Calculated properties

PBEsol+SOC predicts that Ti3ZnAl3Si2 (No. 189) (on the lattice of Sc3ZnAl3Si2) has a magnetic moment of 0.05 μ_B/atom.